With DFT (r2SCAN), we obtain for orthorhombic Co2Ru5 [Cmc2_1, no. 36] (remark: the magnetic order is undecided) a highest magnetic moment on any atom of 2.06 μB, a magnetisation μ_0M of 0.51 T, an abs((N_↑ − N_↓)/(N_↑ + N_↓)) at E_F of 14 % and an energy change from FM to the most stable non-FM ordering of 0.0 meV per magnetic atom.